Simulation summary

Mo3O16P4 (#14) was studied in r2SCAN+U, where its nearest-neighbour P–O distance equals 1.50 Å and its nearest-neighbour Mo–O distance equals 1.92 Å.